{"formula": "MgCd2HgSeTe3", "sg": "Cm", "xc": "r²SCAN-L", "harmonic average of the effective mass of holes over crystal directions [m_e]": 0.273, "mixing enthalpy with respect to Cm MgCd₃SeTe₃ and Cm MgHg₃SeTe₃ [meV/atom]": -0.224}
{"formula": "Si₂GeSSe₅", "sg": "#156", "xc": "r²SCAN-L", "harmonic average of the effective mass of holes over crystal directions [m_e]": 0.426}
{"formula": "MgSnF₆", "sg": "#225", "xc": "mBEEF", "electron effective mass [m_e]": 0.64}
{"formula": "TiCuIn", "sg": "#194", "xc": "HSE06", "lowest zone-center optical phonon frequency (negative if imaginary) [1/cm]": 74.95}
{"formula": "Mn3HgTe4", "sg": "Pm", "xc": "r²SCAN+rVV10", "remark": "not the ground state", "largest single-site spin moment (m_max) [μ_B]": 4.608}
{"formula": "In₂AlN₃", "sg": "#156", "case": "at a pressure of 5 GPa", "xc": "PBEsol", "average volume per atom [Å³ per atom]": 13.3}
{"formula": "SrMg₂H₆", "sg": "#162", "xc": "PBEsol", "lowest zone-center optical phonon frequency (negative if imaginary) [1/cm]": 64.35, "average high-frequency dielectric constant": 3.796, "mean long-wavelength refractive index": 1.948, "optical birefringence (extraordinary minus ordinary)": -0.052}
{"formula": "Na₃WO₃F₃", "sg": "#146", "xc": "r2SCAN", "average high-frequency dielectric constant": 2.391, "mean long-wavelength refractive index": 1.546, "optical birefringence (extraordinary minus ordinary)": -0.082}
{"formula": "ScRhAu2", "sg": "P4/mmm", "xc": "r2SCAN", "remark": "doubtful", "average v_F [10⁵ m/s]": 4.634}
{"formula": "Li4AuBr5", "sg": "R3m", "xc": "vdW-DF-cx", "average volume per atom [Å³ per atom]": 26.7}
{"formula": "BaSrTe₂", "sg": "#166", "case": "uniaxially strained by +1.5% along [11-20]", "xc": "PBEsol", "strain energy per atom [meV/atom]": 1.058, "uniaxial stress (+ tensile, − compressive) [GPa]": 0.583}
{"formula": "MgHg3S2Te2", "sg": "R3m", "case": "+1% biaxial strain in the (0001) plane", "xc": "r2SCAN", "strain energy per atom [meV/atom]": 1.442, "average in-plane stress (tensile positive) [GPa]": 0.759}
{"formula": "In₃PAs₂", "sg": "#36", "xc": "PET-OMat-S (machine-learned potential)", "G_H [GPa]": 27.05, "aggregate Young's modulus Y (VRH) [GPa]": 68.91, "Poisson's ratio (Voigt–Reuss–Hill average)": 0.274, "empirical-model Hv [GPa]": 4.085, "polycrystalline longitudinal elastic wave velocity v_l [km s⁻¹]": 4.129, "shear sound speed (polycrystalline) [km s⁻¹]": 2.305}
{"formula": "AlGe", "sg": "#36", "xc": "optB88-vdW", "theoretical electronic band gap [eV]": 0.00}
{"formula": "SnSTe", "sg": "#186", "case": "uniaxially strained by +1% along [1-100]", "xc": "LDA", "electronic density of states near the Fermi level (within about 0.2 eV) [states/eV per atom]": 0.318}
{"formula": "RhPCl₂", "sg": "#156", "xc": "rVV10", "average volume per atom [Å³ per atom]": 20.4}
{"formula": "BaP", "sg": "#189", "xc": "HSE06", "theoretical electronic band gap [eV]": 1.30}
{"formula": "La₂Fe₂Al₂C", "sg": "#12", "case": "+0.8% (001) biaxial strain", "xc": "HSE06", "lowest zone-center optical phonon frequency (negative if imaginary) [1/cm]": 107.4}
{"formula": "B₂PAs", "sg": "#26", "xc": "PBEsol+D3(BJ)", "lowest zone-center optical phonon frequency (negative if imaginary) [1/cm]": 136.3}
{"formula": "LaAsO₄", "sg": "#141", "xc": "MACE-MPA-0+D3(BJ) (machine-learned potential)", "heat of formation [eV atom⁻¹]": -2.61, "experiment": "LaAsO4 (P21/c): formation enthalpy -1556.9 kJ/mol (298 K)"}
{"formula": "LiTiRhGe", "sg": "F-43m", "xc": "WC", "heat of formation [eV atom⁻¹]": -0.74}
{"formula": "MgPd₂", "sg": "#227", "xc": "LDA", "remark": "doubtful", "electronic density of states near the Fermi level (within about 0.2 eV) [states/eV per atom]": 0.586}
{"formula": "Sn₅SSe₃Te", "sg": "#160", "case": "uniaxially strained by +1.5% along [0001]", "xc": "LDA", "average volume per atom [Å³ per atom]": 26.2}
{"formula": "VWRhPd", "sg": "#47", "xc": "PBEsol", "remark": "without LO-TO splitting", "top zone-centre optical mode [1/cm]": 250}